Simulation summary

According to r2SCAN with spin–orbit coupling, La2FeCoSi2 (P-4m2) has a magnetocrystalline anisotropy K of 0.63 MJ/m³ and an E_MCA of 0.24 meV per magnetic atom.

According to r2SCAN with spin–orbit coupling, FeCoPd4 (P4/mmm) has a magnetocrystalline anisotropy K of 1.02 MJ/m³, an E_MCA of 0.27 meV per magnetic atom, an anisotropy field of 2.8 T, a magnetic hardness parameter κ of 1.25 and a theoretical (BH)_max of 162 kJ/m³.

At the r2SCAN with spin–orbit coupling level, V5Cr4Al (P4/mmm) shows a magnetocrystalline anisotropy K of -0.24 MJ/m³ and an E_MCA of -0.022 meV per magnetic atom.

At the r2SCAN with spin–orbit coupling level, Ruddlesden-Popper Ca2MnO4 (I41/acd) shows a magnetocrystalline anisotropy K of 0.086 MJ/m³ and an E_MCA of 0.043 meV per magnetic atom.

At the r2SCAN with spin–orbit coupling level, LaScMnGe2 (I-4m2) shows a magnetocrystalline anisotropy K of 0.036 MJ/m³ and an E_MCA of 0.024 meV per magnetic atom.

According to r2SCAN with spin–orbit coupling, WFe5Al2 (I4/mmm) has a magnetocrystalline anisotropy K of 0.74 MJ/m³ and an E_MCA of 0.094 meV per magnetic atom.

According to r2SCAN with spin–orbit coupling, Nb4FeSi (P4/mcc) has a magnetocrystalline anisotropy K of -0.087 MJ/m³ and an E_MCA of -0.053 meV per magnetic atom.

At the r2SCAN with spin–orbit coupling level, Ti4NbFe5 (P4/mmm) shows a magnetocrystalline anisotropy K of 0.064 MJ/m³ and an E_MCA of 0.026 meV per magnetic atom.

At the r2SCAN with spin–orbit coupling level, CaCo4Zn8 (I4/mmm) shows a magnetocrystalline anisotropy K of 0.040 MJ/m³, an E_MCA of 0.011 meV per magnetic atom, an anisotropy field of 0.29 T, a magnetic hardness parameter κ of 0.65 and a theoretical (BH)_max of 24 kJ/m³.

At the r2SCAN with spin–orbit coupling level, Mn3Ni4Ga (I4/mmm) shows a magnetocrystalline anisotropy K of -0.32 MJ/m³ and an E_MCA of -0.028 meV per magnetic atom.

According to r2SCAN with spin–orbit coupling, Fe2Pd7Cu2 (C2/m) has a magnetocrystalline anisotropy K of 0.27 MJ/m³, an E_MCA of 0.13 meV per magnetic atom, an anisotropy field of 1.1 T, a magnetic hardness parameter κ of 0.94 and a theoretical (BH)_max of 78 kJ/m³.

According to r2SCAN with spin–orbit coupling, BaCoGe (Cmme) has a magnetocrystalline anisotropy K of 0.22 MJ/m³ and an E_MCA of 0.12 meV per magnetic atom.

According to r2SCAN with spin–orbit coupling, V5CrRu2 (I4/mmm) has a magnetocrystalline anisotropy K of 0.052 MJ/m³ and an E_MCA of 0.017 meV per magnetic atom.

According to r2SCAN with spin–orbit coupling, ScWMn4 (F-43m) has a magnetocrystalline anisotropy K of 7.08 MJ/m³ and an E_MCA of 0.98 meV per magnetic atom.

According to r2SCAN with spin–orbit coupling, La2FeN3 (Immm) has a magnetocrystalline anisotropy K of 0.069 MJ/m³ and an E_MCA of 0.039 meV per magnetic atom.

According to r2SCAN with spin–orbit coupling, Cr4MnGa (C2/m) has a magnetocrystalline anisotropy K of 0.11 MJ/m³ and an E_MCA of 0.011 meV per magnetic atom.

According to r2SCAN with spin–orbit coupling, VCr3Rh4 (I4/mmm) has a magnetocrystalline anisotropy K of -0.69 MJ/m³ and an E_MCA of -0.12 meV per magnetic atom.

According to r2SCAN with spin–orbit coupling, Fe4Ni3 (I4/mmm) has a magnetocrystalline anisotropy K of 0.36 MJ/m³, an E_MCA of 0.026 meV per magnetic atom, an anisotropy field of 0.45 T, a magnetic hardness parameter κ of 0.34 and a theoretical (BH)_max of 561 kJ/m³.

At the r2SCAN with spin–orbit coupling level, Cu2ZnMnS4 (I-42m) shows a magnetocrystalline anisotropy K of 0.13 MJ/m³, an E_MCA of 0.12 meV per magnetic atom, an anisotropy field of 1.3 T, a magnetic hardness parameter κ of 1.69 and a theoretical (BH)_max of 11 kJ/m³.

According to r2SCAN with spin–orbit coupling, FeAl (Cmmm) has a magnetocrystalline anisotropy K of 0.31 MJ/m³ and an E_MCA of 0.049 meV per magnetic atom.

According to r2SCAN with spin–orbit coupling, LaCrAs2 (R-3m) has a magnetocrystalline anisotropy K of 0.020 MJ/m³ and an E_MCA of 0.011 meV per magnetic atom.

According to r2SCAN with spin–orbit coupling, Mo2MnB2 (Immm) has a magnetocrystalline anisotropy K of 0.11 MJ/m³, an E_MCA of 0.036 meV per magnetic atom, an anisotropy field of 0.55 T and a magnetic hardness parameter κ of 0.75.

At the r2SCAN with spin–orbit coupling level, Fe4Co3 (R-3m) shows a magnetocrystalline anisotropy K of -0.012 MJ/m³ and an E_MCA of -0.0008 meV per magnetic atom.

According to r2SCAN with spin–orbit coupling, Ba2PdIrO6 (I4/m) has a magnetocrystalline anisotropy K of 13.2 MJ/m³ and an E_MCA of 12 meV per magnetic atom.

At the r2SCAN with spin–orbit coupling level, ordered Mn2Se2.5S0.5 (C2/m) shows a magnetocrystalline anisotropy K of 0.39 MJ/m³, an E_MCA of 0.13 meV per magnetic atom, an anisotropy field of 1.1 T, a magnetic hardness parameter κ of 0.79 and a theoretical (BH)_max of 158 kJ/m³.

At the r2SCAN with spin–orbit coupling level, NbCrFe (Imma) shows a magnetocrystalline anisotropy K of 0.46 MJ/m³ and an E_MCA of 0.079 meV per magnetic atom.

At the r2SCAN with spin–orbit coupling level, CrCoB (Pnma) shows a magnetocrystalline anisotropy K of 0.23 MJ/m³ and an E_MCA of 0.039 meV per magnetic atom.

At the r2SCAN with spin–orbit coupling level, Ni5Zn (Cmmm) shows a magnetocrystalline anisotropy K of 0.28 MJ/m³, an E_MCA of 0.023 meV per magnetic atom, an anisotropy field of 1.4 T, a magnetic hardness parameter κ of 1.17 and a theoretical (BH)_max of 51 kJ/m³.

According to r2SCAN with spin–orbit coupling, Ti2FeAu (P4/mmm) has a magnetocrystalline anisotropy K of 0.82 MJ/m³ and an E_MCA of 0.31 meV per magnetic atom.

At the r2SCAN with spin–orbit coupling level, MoFeNi14 (P4/mmm) shows a magnetocrystalline anisotropy K of 0.56 MJ/m³, an E_MCA of 0.047 meV per magnetic atom, an anisotropy field of 1.9 T, a magnetic hardness parameter κ of 1.15 and a theoretical (BH)_max of 107 kJ/m³.

According to r2SCAN with spin–orbit coupling, Ra2TaMoO6 (Fm-3m) has a magnetocrystalline anisotropy K of 0.13 MJ/m³ and an E_MCA of 0.11 meV per magnetic atom.

According to r2SCAN with spin–orbit coupling, Mg2Co3Ni (R-3m) has a magnetocrystalline anisotropy K of 1.89 MJ/m³, an E_MCA of 0.23 meV per magnetic atom, an anisotropy field of 6.2 T, a magnetic hardness parameter κ of 2.00 and a theoretical (BH)_max of 118 kJ/m³.